the study of a defect (r2SCAN+rVV10, against HSE06's band edges) gives Hᵢ in BiCa₂F [P2₁/c] a formation energy of interstitial H⁺ at the valence-band top of 0.55 eV.

the study of a defect (r2SCAN, against HSE06's band edges) predicts that interstitial H in NaErSe2 [R-3m] has a formation energy of interstitial H⁺ at the valence-band top of 0.73 eV and a defect's formation energy in mid-gap, under the growth that favours it of 2.09 eV.